Simulation summary

[DFT (PBEsol)] GaAu5 [#155], under biaxial strain of -1% in the (11-20) plane: a-axis lattice constant = 4.980 Å, length of lattice vector c = 13.88 Å, density = 17.38 g cm⁻³, nearest-neighbor distance averaged over all atoms = 2.828 Å, shortest Ga nearest-neighbour distance = 2.817 Å, maximum distance from Ga to its first-shell neighbors = 2.936 Å
[r2SCAN meta-GGA] WGeSi [Cm], +2% uniaxial strain along [010]: a-axis lattice constant = 12.20 Å, b lattice parameter = 4.717 Å, length of lattice vector c = 4.599 Å, density = 10.90 g cm⁻³, nearest-neighbor distance averaged over all atoms = 2.612 Å, shortest W nearest-neighbour distance = 2.611 Å
[DFT (PBE)] ordered PbSnSTe0.5Se0.5 [#25], under biaxial strain of +3% in the (001) plane: a-axis lattice constant = 4.411 Å, b lattice parameter = 6.339 Å, length of lattice vector c = 17.80 Å, density = 6.157 g cm⁻³, nearest-neighbor distance averaged over all atoms = 2.933 Å, shortest Se nearest-neighbour distance = 3.043 Å
[r2SCAN meta-GGA] AcN (actinium mononitride) [#186], under biaxial strain of +1.5% in the (0001) plane: a-axis lattice constant = 4.351 Å, length of lattice vector c = 6.106 Å, density = 7.998 g cm⁻³, nearest-neighbor distance averaged over all atoms = 2.552 Å, shortest N nearest-neighbour distance = 2.552 Å, maximum distance from N to its first-shell neighbors = 2.561 Å
[DFT (PBE)] ZrSnSe4, sheet: a-axis lattice constant = 3.792 Å, b lattice parameter = 6.770 Å, nearest-neighbor distance averaged over all atoms = 2.713 Å, separation of the outermost nuclei along the surface normal = 3.201 Å
[DFT (PBEsol)] PtRhRu2 [#10], pressure: 5 GPa: a-axis lattice constant = 4.627 Å, b lattice parameter = 2.674 Å, length of lattice vector c = 4.645 Å, density = 15.31 g cm⁻³, nearest-neighbor distance averaged over all atoms = 2.672 Å, ⟨d⟩ from the Pt site to its 12 NNs = 2.677 Å
[DFT (PBE)] Li2NbBiO6 [R3], +3.6% biaxial strain in the (0001) plane: a-axis lattice constant = 5.599 Å, length of lattice vector c = 14.48 Å, density = 5.219 g cm⁻³, nearest-neighbor distance averaged over all atoms = 2.063 Å, shortest Li nearest-neighbour distance = 2.179 Å, maximum distance from Li to its first-shell neighbors = 2.418 Å